Computed values

Ti2Pt2C (P-3m1), (0001) surface, slab: large / r²SCAN / r2SCAN-calculated fluorine adsorption energy ΔE_F 0.43 eV